Computed values

amorphous InGaZnO4 of low density (5.24 g/cm³), O atom (bonded to 1 In, 1 Ga and 2 Zn at 1.90 to 2.15 Å), defect-free, quenched sample 3 | LAK on r2SCAN geometries (remark: such values missed their lab check; a learned potential made the glass) | quadrupole coupling C_Q of ¹⁷O: 1.53 MHz
amorphous indium gallium oxide with an atomic In:Ga ratio of 1:1, O atom (bonded to 1 In and 2 Ga at 1.84 to 2.16 Å), undefected host, quenched structure no. 4 | HSE06 on r2SCAN geometries (remark: such values missed their lab check; a learned potential made the glass) | quadrupole coupling C_Q of ¹⁷O: 4.15 MHz
non-crystalline In₂O₃, O atom (bonded to 4 In at 2.11 to 2.28 Å), undefected host, quenched structure no. 3 | r2SCAN with semicore states (remark: such values missed their lab check; a learned potential made the glass) | quadrupole coupling C_Q of ¹⁷O: 1.89 MHz
a-InGaZnO (In:Ga:Zn = 2:2:1), O atom (bonded to 2 In, 1 Ga and 1 Zn; 3.38 Å from the defect) at interstitial H (charge -1; as H on metal; nearest metals Ga at 1.6 Å, In at 2.7 Å, Zn at 2.8 Å, In at 3.1 Å and Ga at 3.5 Å) | LAK on r2SCAN geometries (remark: such values missed their lab check; a learned potential made the glass; usually not the lowest form at this charge; includes a lasting rearrangement of the glass) | quadrupole coupling C_Q of ¹⁷O: -2.43 MHz
a-InGaZnO (In:Ga:Zn = 4:2:3), O atom (bonded to 3 In and 1 Zn; 2.90 Å from the defect) at interstitial H (charge -1; as H on metal; nearest metals Zn at 1.7 Å, Zn at 1.8 Å, In at 2.4 Å, In at 3.2 Å and Ga at 3.2 Å) | DFT-r2SCAN (remark: such values missed their lab check; a learned potential made the glass; usually not the lowest form at this charge; includes a lasting rearrangement of the glass) | quadrupole coupling C_Q of ¹⁷O: -1.36 MHz | field-gradient asymmetry η: 0.82
amorphous indium gallium oxide with an atomic In:Ga ratio of 3:1, O atom (bonded to 3 In and 1 Ga; 3.50 Å from the defect) at interstitial H (charge +1; as a hydroxyl; nearest metals In at 2.8 Å, Ga at 2.9 Å, In at 2.9 Å, In at 3.1 Å and In at 3.1 Å) | LAK on r2SCAN geometries (remark: such values missed their lab check; a learned potential made the glass; includes a lasting rearrangement of the glass) | quadrupole coupling C_Q of ¹⁷O: 2.24 MHz
amorphous In-Ga-Zn oxide (In:Ga:Zn = 3:1:2), O atom (bonded to 4 In at 2.14 to 2.31 Å), defect-free, quenched sample 1 | LAK on r2SCAN geometries (remark: such values missed their lab check; a learned potential made the glass; the sign means little, as η is near 1) | quadrupole coupling C_Q of ¹⁷O: -2.24 MHz
amorphous Ga-Zn oxide (Ga:Zn = 1:1), O atom (bonded to 2 Ga and 2 Zn; 2.74 Å from the defect) at interstitial H (charge -1; as a hydroxyl; nearest metals Ga at 2.4 Å, Ga at 2.5 Å, Zn at 2.5 Å, Ga at 2.7 Å and Ga at 2.9 Å) | LAK on r2SCAN geometries (remark: such values missed their lab check; a learned potential made the glass; metals trap two of the electrons, and in HSE06 such forms are almost never as stable as charge +1; includes a lasting rearrangement of the glass) | quadrupole coupling C_Q of ¹⁷O: -2.72 MHz
a-InGaZnO (In:Ga:Zn = 1:1:4), O atom (bonded to 2 Ga and 1 Zn; 3.04 Å from the defect) at an O vacancy holding one H (charge -1; as H on metal; the missing O was bonded to 1 Ga and 2 Zn; nearest metals Zn at 1.6 Å, Zn at 1.7 Å, Zn at 2.1 Å, Zn at 2.2 Å and Zn at 3.3 Å) | LAK on r2SCAN geometries (remark: such values missed their lab check; a learned potential made the glass; it may ionize in a larger cell; metals trap two of the electrons, and in HSE06 such forms are almost never as stable as charge +1; includes a lasting rearrangement of the glass) | quadrupole coupling C_Q of ¹⁷O: 4.17 MHz
amorphous gallium zinc oxide with an atomic Ga:Zn ratio of 1:5, O atom (bonded to 4 Zn; 2.47 Å from the defect) at interstitial H (charge +1; as a hydroxyl; nearest metals Zn at 2.3 Å, Zn at 2.4 Å, Zn at 2.5 Å, Zn at 2.7 Å and Zn at 2.7 Å) | HSE06 on r2SCAN geometries (remark: such values missed their lab check; a learned potential made the glass; includes a lasting rearrangement of the glass) | quadrupole coupling C_Q of ¹⁷O: -2.06 MHz
a-InGaZnO (In:Ga:Zn = 1:3:2), O atom (bonded to 1 In, 1 Ga and 1 Zn; 3.39 Å from the defect) at an O vacancy (charge 0; the missing O was bonded to 2 In, 1 Ga and 1 Zn; nearest metals In at 1.4 Å, Ga at 1.6 Å, In at 2.5 Å, Zn at 2.6 Å and Ga at 3.7 Å) | LAK on r2SCAN geometries (remark: such values missed their lab check; a learned potential made the glass) | quadrupole coupling C_Q of ¹⁷O: 4.63 MHz
a-InGaZnO (In:Ga:Zn = 1:1:2), O atom (bonded to 2 Ga and 1 Zn; 3.37 Å from the defect) at interstitial H (charge -1; as a hydroxyl; nearest metals Zn at 2.5 Å, In at 2.6 Å, Zn at 2.6 Å, Zn at 2.9 Å and Zn at 3.0 Å) | LAK on r2SCAN geometries (remark: such values missed their lab check; a learned potential made the glass; it may ionize in a larger cell; metals trap two of the electrons, and in HSE06 such forms are almost never as stable as charge +1; includes a lasting rearrangement of the glass) | quadrupole coupling C_Q of ¹⁷O: 4.60 MHz